* hexagonal Ti3Sn: DFT-PBEsol DOS near EF (about ±0.4 eV) 1.203 states/eV per atom
* TaNbSe2S2 (space group Cm), 1 + 1 superlattice: HSE06+D3(BJ) formation enthalpy -1.1 eV/atom
* Mo2RuPtSi2 (space group P21/c), 2 + 2 superlattice: DFT-PBEsol DOS near EF (about ±0.4 eV) 0.740 states/eV per atom
* Co2NiCuIn4 (space group Pmm2): AM05 magnetic moment per atom 0.1 Bohr magnetons per atom
* MnCo3Al4 (space group P4/mmm): PET-OMat-S (machine-learned potential) arithmetic mean of the Voigt and Reuss shear moduli 92.92 GPa, VRH-averaged elastic modulus E 234.0 GPa, second-order elastic constant C11 274.7 GPa, second-order elastic constant C12 110.0 GPa, second-order elastic constant C13 130.5 GPa, second-order elastic constant C33 185.5 GPa
* MnFe (space group Pm-3m): DFT (r2SCAN) magnetic moment per atom 1.5 Bohr magnetons per atom
* InSb2Te4, free-standing 2D crystal, two layers, turned 180°, Te over a deeper Te: rev-vdW-DF2 vacuum work function 4.8 eV
* InHS (space group P-1): rev-vdW-DF2 formation enthalpy -0.4 eV/atom
* Sr2MnZnO2SeS (space group P3m1), 2 + 2 superlattice: DFT-PBEsol R at 589 nm 19.20 %, refractive index n (λ = 589 nm) 2.556, extinction coefficient k at 589 nm 0.087, refractive index n (λ = 193 nm) 2.234, extinction coefficient k at 193 nm 1.427
* SrMg2SnGe (space group I4mm), 3 + 3 superlattice: DFT (r2SCAN) calculated bandgap energy 0.0 eV
* B19 WIr (space group Pmma): DFT-PBEsol formation enthalpy -0.3 eV/atom
* CoNiPt2 (space group Pmmm), 2 + 2 superlattice: PET-OMat-S (machine-learned potential) formation enthalpy -0.1 eV/atom
* GaVO4 (space group I-4): SCAN effective mass of electrons 3.33 m_e
* NiPtGe4 (space group P2/m), 1 + 1 superlattice: DFT-PBEsol B0 128 GPa
* K2InGaS4 (space group P1), 2 + 2 superlattice: DFT-PBEsol (remark: doubtful: the cells may differ in a second way, such as a distortion that only some of them made, so their differences needn't come from the stated change) reciprocal of the direction-averaged inverse hole effective mass 0.956 m_e
* WMnO4 (space group Cmcm): MACE-MPA-0 (machine-learned potential) (remark: not the ground state) Debye temperature from elastic wave velocities 279.6 K
* Ti2HfTaC2N2 (space group C2/m), 2 + 2 superlattice: DFT (LDA) DOS near EF (about ±0.4 eV) 0.346 states/eV per atom
* Ba2Mg2BiSbH2 (space group P4mm), 1 + 1 superlattice: DFT (r2SCAN) reciprocal of the direction-averaged inverse hole effective mass 0.365 m_e
* ordered Zr0.5Ti0.5Si (space group Pmn21): DFT-PBEsol calculated bandgap energy 0.0 eV
* CaMgSn2O6 (space group Amm2), 1 + 1 superlattice: hybrid DFT (HSE06) avg. distance from Mg to its 8 NNs 2.368 angstrom
* Ca4Pt4ZnCd (space group Pmmm), 1 + 1 superlattice: DFT (LDA) calculated bandgap energy 0.0 eV
* BaSr2TeS2 (space group Cc): hybrid DFT (HSE06) reciprocal of the direction-averaged inverse hole effective mass 0.521 m_e
* CsRbZn2Sb2 (space group P-3m1): PET-OMat-S (machine-learned potential) arithmetic mean of the Voigt and Reuss shear moduli 16.45 GPa, VRH-averaged elastic modulus E 39.76 GPa, second-order elastic constant C11 67.59 GPa, second-order elastic constant C12 17.38 GPa, second-order elastic constant C13 5.13 GPa, second-order elastic constant C33 31.91 GPa
* Cr2Mn3Al (space group P4/mmm): optB86b-vdW DOS near EF (about ±0.4 eV) 0.881 states/eV per atom
* CdSiAsP (space group P-4), 2 + 2 superlattice: DFT-PBEsol volume 22 Å^3/atom
* ScCoC2 (space group Amm2): MACE-MPA-0 (machine-learned potential) B0 183 GPa
* TiWCoAg (space group Pm): DFT (r2SCAN) DOS near EF (about ±0.4 eV) 0.692 states/eV per atom, arithmetic mean of the Voigt and Reuss shear moduli 59.95 GPa, VRH-averaged elastic modulus E 160.9 GPa, maximum zone-centre phonon frequency ω_max of the modelled cell 316.2 cm⁻¹, Poisson's ratio (Voigt–Reuss–Hill average) 0.342, longitudinal acoustic velocity (polycrystalline average) 4.747 km/s
* PbFCl-type LaSF: hybrid DFT (HSE06) formation enthalpy -3.3 eV/atom
* CrFe2Ru (space group I-4m2): MACE-MPA-0 (machine-learned potential) formation enthalpy 0.1 eV/atom
* Y2AuMg (space group Fm-3m): DFT (r2SCAN) length of lattice vector a 7.338 angstrom, D_calc 6.709 g/cm^3, average nearest-neighbour interatomic distance 3.177 angstrom, avg. distance from Au to its 8 NNs 3.177 angstrom
* Mg2SeS (space group Pmc21), 1 + 1 superlattice: TASK reciprocal of the direction-averaged inverse hole effective mass 1.071 m_e
* Pb5SnSe6 (space group P4/mmm): PET-MAD-S 1.6 (machine-learned potential) formation enthalpy -0.6 eV/atom